Computed values

Ru12Hf2P7 (P-6) by DFT-r2SCAN → mean atomic volume 13.8 Å3/atom
BaSi3 (P63/mmc) by DFT-r2SCAN → mean atomic volume 23.4 Å3/atom
Al9Pd3Y2 (C2/c) by DFT-r2SCAN → mean atomic volume 17.0 Å3/atom
AgPd12Ti3 (P4/mmm) by DFT-r2SCAN → mean atomic volume 15.0 Å3/atom